Crystal	Case	Theory	Remark	FWHM at 0 K of the luminescence from electron capture by a centre of charge +2 [eV]
baddeleyite-type HfO2	F_O-v_O complex, on the O site with 4 Hf neighbours at a mean 2.20 Å and the O site with 3 Hf neighbours at a mean 2.08 Å, net spin 1 μB at charge +2 and 0 μB at charge +1, in a metastable form at charge +2	HISS	the pair isn't bound at some charges; such values missed their lab check	0.50